{"compound": "NaNiPaSe3", "space_group": "Cmcm, #63", "method": "DFT-r2SCAN", "calculated band gap [eV]": 0.51}
{"compound": "CeS4Cl4", "space_group": "P-1, #2", "method": "r2SCAN+rVV10", "E_f [eV per atom]": -1.18}
{"compound": "Ca4Pt2Zn3", "space_group": "C2/m, #12", "method": "DFT-r2SCAN", "bare conduction-electron plasma energy Ep [eV]": 3.44, "unscreened plasma energy (minimum over polarisation directions) [eV]": 2.78, "energy of the lowest plasmon mode [eV]": 9.02, "plasmonic figure of merit −ε′/ε″ at 633 nm": 0.68, "fraction of incident sunlight absorbed by an opaque specimen [%]": 37, "visible light transmittance of a 10 nm film [%]": 38}
{"compound": "CuNi2Se4", "space_group": "Cmmm, #65", "method": "DFT-r2SCAN", "calculated band gap [eV]": 0.00}
{"compound": "La2Pt4In3Si", "space_group": "P-4m2, #115", "method": "DFT-r2SCAN", "shortest Pt–In distance [Å]": 2.59, "shortest Pt–Si distance [Å]": 2.59, "shortest La–In distance [Å]": 3.45}
{"compound": "vanadium(IV) fluoride", "space_group": "I4/mmm, #139", "method": "r2SCAN+U+rVV10", "⟨q_Bader⟩(V) [e]": 2.46, "⟨q_Bader⟩(F) [e]": -0.61}
{"compound": "WB2", "space_group": "Pmmn", "method": "DFT-r2SCAN", "C_abs/V of a small sphere in water (400–700 nm) [μm²/μm³]": 12, "C_abs/V of a small sphere in water (700–1350 nm) [μm²/μm³]": 5.5}
{"compound": "PuTiBr6", "space_group": "C2/m, #12", "method": "r2SCAN+U+rVV10", "mean Pu Bader volume [Å3]": 21.3, "mean Ti Bader volume [Å3]": 10.4, "mean Br Bader volume [Å3]": 36.4}
{"compound": "CrRu", "space_group": "Cmmm, #65", "method": "DFT-r2SCAN", "Cr 3d partial density of states at the Fermi level per eV per Cr atom": 0.73, "Ru 4d partial density of states at the Fermi level per eV per Ru atom": 0.61}
{"compound": "SrAu4Ge2", "space_group": "C2/m, #12", "method": "DFT-r2SCAN", "B0 [GPa]": 78}
{"compound": "VMoB2", "space_group": "Pmc21, #26", "method": "DFT-r2SCAN", "ε2 at 3 eV excluding the intraband (Drude) term": 15, "ε2 at 5 eV excluding the intraband (Drude) term": 13}
{"compound": "La2Ir3AgSn4", "space_group": "P-4m2, #115", "method": "DFT-r2SCAN", "ε2 at 3 eV excluding the intraband (Drude) term": 8.8, "ε2 at 5 eV excluding the intraband (Drude) term": 8.5}